crystal, symmetry, system, theory, remark, result
NaCl-type strontium telluride, -, "(110) surface, 18.7 Å thick layer", HSE06+D3(BJ), -, ionization potential 4.63 eV
ordered FeGe0.5Si0.5, "P21, No. 4", -, SevenNet-0 (machine-learned potential), without LO-TO splitting, top optical phonon 372 cm⁻¹
Na2Zn2S3 (sodium zinc sulfide), "P21/c, No. 14", "(010) surface, 7.1 Å thick layer", DFT (PBE), -, ionization potential 4.82 eV
ordered Sn0.25Si0.25Ge0.5, "C2/m, No. 12", "(001) surface, 21.3 Å layer with hydrogen surface passivation", DFT (PBE), -, ionization potential 4.41 eV
LaSc2RuO6 (lanthanum scandium ruthenium oxide), "R3, No. 146", -, rev-vdW-DF2, -, theoretical widest gap near the Fermi level 1.800 eV; theoretical gap between filled and empty levels 0.000 eV
TiSnSe4 (titanium tin selenide), "P21/m, No. 11", "atomically thin sheet, 1-layer-thick film", r2SCAN+rVV10, -, ionization potential 5.82 eV
barium chloride, -, "film, in (001) orientation,, thickness ~9 Å, F replacing the outermost Cl atoms", hybrid DFT (HSE06), -, theoretical band gap 5.98 eV
MgCdAsCl, "P3m1, No. 156", "(11-20) surface, 4.4 Å thick layer", PBEsol+D3, -, electron affinity 3.97 eV
ordered Sc0.75Al0.25N, "P21/m, No. 11", -, DFT (PBEsol), doubtful: it includes the strain energy of another functional's geometry, energy of formation -1.82 eV per atom
ZrTiO4, P21, "(001) surface, 10.3 Å film", DFT (PBE), -, electron affinity 1.65 eV
fcc metallic lead, -, -, DFT (PBEsol), doubtful, density of states within about 0.4 eV of the Fermi level 0.566 states/eV per atom
Ga2SeS, P-3m1, "sheet, 4 layers", PBE+D3(BJ), -, mean distance to the nearest neighbour 2.409 Å; height between the outermost atoms 28.30 Å; mean spacing of the layers 7.888 Å
EuGe2-type calcium disilicide, "P-3m1, No. 164", "(11-20) surface, 9.7 Å thick layer", DFT (PBEsol), doubtful: it includes the strain energy of another functional's geometry, surface energy 0.93 J/m²
HfZr2N3 (hafnium zirconium nitride), "P-3m1, No. 164", -, DFT (r2SCAN), doubtful: it includes the strain energy of another functional's geometry, energy of formation -1.99 eV per atom
PdPtGeSi, Cm, -, DFT (LDA), -, volume 15.1 Å³ per atom
WSiGe, "Pmmn, No. 59", "(010) surface, 12.1 Å thick layer", DFT (r2SCAN), -, density of states within about 0.2 eV of the Fermi level 0.541 states/eV per atom
MnP-type chromium monophosphide, -, "(010) surface, 7.5 Å thick layer", DFT (r2SCAN), doubtful, density of states within about 0.2 eV of the Fermi level 0.948 states/eV per atom
MgCdZnO3, P3m1, "Bi substituting for Mg, under -1% of biaxial strain in the (0001) plane, 1 in 4", PBE+D3(BJ), doubtful: it includes the strain energy of another functional's geometry, substitution energy 6.18 eV
Mn3Pd2Au, Cmmm, -, MACE-MPA-0 (machine-learned potential), doubtful: it relaxed to a cell whose proportions differ from the given one's by over 8%, shear modulus (Hill average) 31.14 GPa; Young's modulus (Hill average) 86.78 GPa
Ca2SiCO6, "R32, No. 155", -, MACE-MPA-0 (machine-learned potential), -, transverse speed of sound in a polycrystal 3.240 km/s; elastic Debye temperature 452.5 K
ordered MoS0.5Se1.5, "P3m1, No. 156", -, DFT (LDA), -, theoretical widest gap near the Fermi level 0.631 eV; theoretical gap between filled and empty levels 0.631 eV
HfTiNbN3 (hafnium titanium niobium nitride), "Imm2, No. 44", "neutral Nb-on-Ti antisite defect (NbTi), calculated in a cell of 30 atoms", DFT (PBEsol), -, mean outward shift of the defect site's first shell of neighbours 0.052 Å; largest shift of a host atom 0.066 Å
NaInSeTe, "C2/m, No. 12", "(100) surface, 4.0 Å thick layer", DFT (PBEsol), -, surface energy 0.17 J/m²
intermetallic Pt3Rh5, "I4/mmm, No. 139", -, DFT (PBEsol), -, volume 14.1 Å³ per atom
intermetallic Ta2Mo, "Fmmm, No. 69", "(001) surface, 13.6 Å thick layer", SCAN, -, work function 4.74 eV
TiVSi4, Amm2, "(010) surface, 5.2 Å film", PET-OMAD-S (machine-learned potential), -, surface energy 2.10 J/m²
GST124, "R3m, No. 160", "neutral Te self-interstitial (Te(i)), calculated in a cell of 28 atoms", DFT (LDA), -, theoretical gap between filled and empty levels 0.000 eV
ordered Hf0.8Ti0.2N, "R-3m, No. 166", "neutral Hf vacancy defect (VHf) (site 2 of 2), calculated in a cell of 30 atoms", revPBE, -, density of states within about 0.4 eV of the Fermi level 0.250 states/eV per atom
ordered In0.6Ga0.4N, "Cm, No. 8", -, DFT (PBEsol), -, volume 13.7 Å³ per atom
SnGeSi, P3m1, "Bi substituting for Ge (next to 1 Ge and 3 Sn), 1 in 8", r2SCAN+SOC, doubtful, density of states within about 0.4 eV of the Fermi level 0.153 states/eV per atom
Rb2PtS2 (rubidium platinum sulfide), "Immm, No. 71", "substitutional Au on the Pt site (AuPt), x_Au = 14.3%", PBE0@PBE, doubtful, theoretical widest gap near the Fermi level 1.677 eV
intermetallic AgAl, "R-3m, No. 166", -, DFT (PBEsol), -, lattice constant a 2.915 Å; lattice constant c 13.20 Å; density 6.919 g/cm³; mean distance to the nearest neighbour 2.769 Å; shortest distance between two atoms 2.769 Å